DFT (r2SCAN) gives B2 RuGa(2 1 1) (No. 221) a work function of 4.61 eV.
DFT (r2SCAN) predicts that chromium arsenide(11-23) (No. 194) has a work function of 4.56 eV.
DFT (r2SCAN) predicts that MnFe8(3 1 0) (No. 139) has a work function of 4.02 eV.
DFT (r2SCAN) predicts that the (10-10) surface of Mn2Fe2Co (R-3m) has a work function of 4.01 eV.
DFT (r2SCAN) gives Nb4V3Mn11(1 1 2) (No. 123) a work function of 4.15 eV.
DFT (r2SCAN) predicts that triiron aluminide(1 1 1) (No. 223) has a work function of 4.21 eV.
DFT (PBEsol) predicts that Co2Be(3 1 0) (No. 140) has a work function of 4.77 eV.
DFT (PBEsol) predicts that CrAl4C4(0 0 1) (No. 11) has a work function of 4.05 eV.
DFT (r2SCAN) predicts that the (011) surface of Er3Ni4Ge4 (Immm) (no spin) has a work function of 3.63 eV.
DFT (r2SCAN) gives MnFeSi2(1 0 0) (No. 4) a work function of 4.51 eV.
DFT (r2SCAN) gives ZnNiCr4Te8(3 1 0) (No. 216) a work function of 5.02 eV.
DFT (r2SCAN) predicts that Pd6Se(1 0 1) (No. 62) has a work function of 4.89 eV.
DFT (r2SCAN) gives Na2Mg3Pb2(1 0 0) (No. 72) a work function of 3.01 eV.
DFT (r2SCAN) predicts that Sm2Mn2Co15(10-11) (No. 166) has a work function of 3.67 eV.
DFT (r2SCAN) gives LaCo4Al(2 0 1) (No. 65) a work function of 3.57 eV.
DFT (r2SCAN) predicts that FeRu(01-15) (No. 166) has a work function of 4.45 eV.